DFT results

Within r2SCAN+rVV10, NH3 adsorbed on α-cristobalite SiO2(101) with 4.9 OCH3 per nm² (coverage 0.61 per nm², intact) (remark: not checked against measurements; distant slab atoms move, so it may depend on the cell's size; at best metastable, as a reacted form is lower in r2SCAN+rVV10) is found to have an adsorbate binding energy Eb (more negative = stronger binding) of -0.29 eV.
HCl on 1 ML CH3-capped Si(111) (one CH3 atop each top Si) (coverage 0.87 per nm², intact) was studied in ωB97M-V//r2SCAN+rVV10 (remark: not checked against measurements), where its adsorbate binding energy Eb (more negative = stronger binding) equals -0.13 eV.
Within r2SCAN+rVV10, 1,2,4-triazole adsorbed on amorphous Al2O3 with 7.2 OH per nm² (coverage 0.90 per nm², intact) (remark: not checked against measurements; one small patch, and a learned potential made the glass; the surface is metastable, as it has a lower form) is found to have an adsorbate binding energy Eb (more negative = stronger binding) of -1.55 eV.
Within rev-vdW-DF2//r2SCAN+rVV10, adsorbed N2O on clean Cu2O(111) (coverage 0.81 per nm², intact) (remark: distant slab atoms move, so it may depend on the cell's size; the surface is metastable, as it has a lower form) is found to have an adsorbate binding energy Eb (more negative = stronger binding) of -0.72 eV.
MoF6 on a (2×1)-O overlayer at threefold hollows on Mo(110), θ_O = 1/2 ML (coverage 0.89 per nm², intact) was studied in vdW-DF2 (remark: not checked against measurements; partly dissociated, with a bond stretched by over 18%; at best metastable, as a reacted form is lower in r2SCAN+rVV10; a bond of the surface opens), where its adsorbate binding energy Eb (more negative = stronger binding) equals -1.59 eV.
Within rev-vdW-DF2//r2SCAN+rVV10, Ru(EtCp)2 adsorbed on hydroxylated bixbyite Y2O3(111), with 3.1 bridging OH per nm² (coverage 0.52 per nm², intact) (remark: not checked against measurements) is found to have an adsorbate binding energy Eb (more negative = stronger binding) of -0.95 eV.
TiCl4 adsorbed on hydroxylated tetragonal SrTiO3(001), SrO-ended, with 3.3 OH that bridge two Sr and 3.3 lattice OH per nm² (coverage 0.83 per nm², intact) was studied in r2SCAN+rVV10 (remark: not checked against measurements; the real surface's reconstruction is left out; the surface is metastable, as it has a lower form; a bond of the surface opens), where its adsorbate binding energy Eb (more negative = stronger binding) equals -3.71 eV.
Within rev-vdW-DF2//r2SCAN+rVV10, Hf(NMe2)4 adsorbed on bare amorphous InGaZnO4 (coverage 0.86 per nm², intact) (remark: not checked against measurements; partly dissociated, with a bond stretched by over 18%; one small patch, and a learned potential made the glass) is found to have an adsorbate binding energy Eb (more negative = stronger binding) of -3.55 eV.
EtOH adsorbed on chlorinated monoclinic HfO2(-111), with 2.3 terminal Cl and 6.9 bridging Cl per nm² (coverage 0.76 per nm², intact) was studied in r2SCAN+rVV10 (remark: not checked against measurements), where its adsorbate binding energy Eb (more negative = stronger binding) equals -0.61 eV.
Within r2SCAN+rVV10//rev-vdW-DF2, Cu(Me-amd) adsorbed on Al-terminated θ-CuAl2(001) (Me-amd: N,N'-dimethylacetamidinate) (remark: the same calculation in rev-vdW-DF2 missed its lab check; some starts fell apart, so it may be short-lived) is found to have an adsorption energy ΔE_ads (exothermic negative) of -4.83 eV and a formation energy relative to Cu(s), CH4(g), NH3(g) and H2(g) of 3.68 eV.
Within rev-vdW-DF2//r2SCAN+rVV10, ClF3 adsorbed on an isolated graphene sheet (coverage 0.77 per nm², intact) (remark: not checked against measurements) is found to have an adsorbate binding energy Eb (more negative = stronger binding) of -0.40 eV.
Within HSE06-D3//r2SCAN+rVV10, H2S on H-terminated 4H-SiC(0001), all top-layer Si dangling bonds capped by H (coverage 1.02 per nm², intact) (remark: not checked against measurements) is found to have an adsorbate binding energy Eb (more negative = stronger binding) of -0.18 eV.
Within r2SCAN+rVV10//rev-vdW-DF2, CH3F adsorbed on Si-terminated tetragonal WSi2(112) (remark: the same calculation in rev-vdW-DF2 missed its lab check) is found to have an adsorption energy ΔE_ads (exothermic negative) of -0.23 eV and a ΔE_form with CH4, HF and H2 gases as the energy reference of 0.97 eV.
CF adsorbed on bare C54-TiSi2(001) (coverage 0.64 per nm², intact) was studied in rev-vdW-DF2 (remark: not checked against measurements; may include a relaxation of the slab itself; the thin slab distorts; the surface is metastable, as it has a lower form; at best metastable, as a reacted form is lower in r2SCAN+rVV10), where its adsorbate binding energy Eb (more negative = stronger binding) equals -5.15 eV.
Within RPBE//rev-vdW-DF2, H2O on the (10-15) surface of ruthenium (remark: the same calculation in rev-vdW-DF2 missed its lab check) is found to have an adsorption energy ΔE_ads (exothermic negative) of -0.41 eV.
CH3C(CH3)NCCH on Co/Si-terminated CoSi(100) was studied in optB88-vdW//rev-vdW-DF2 (remark: the same calculation in rev-vdW-DF2 missed its lab check), where its adsorption energy ΔE_ads (exothermic negative) equals -2.58 eV and its ΔE_form with CH4, NH3 and H2 gases as the energy reference equals 5.21 eV.